Calculated properties

LAK on r2SCAN geometries run on amorphous form of InGaZnO4, In atom (bonded to 5 O; 3.97 Å from the defect) at interstitial H (charge +1; as a hydroxyl; nearest metals Ga at 2.3 Å, Ga at 2.4 Å, Zn at 2.6 Å, Zn at 2.6 Å and Ga at 2.9 Å) (remark: such values missed their lab check, which had only other elements; a learned potential made the glass) finished: ¹¹⁵In C_Q = -234 MHz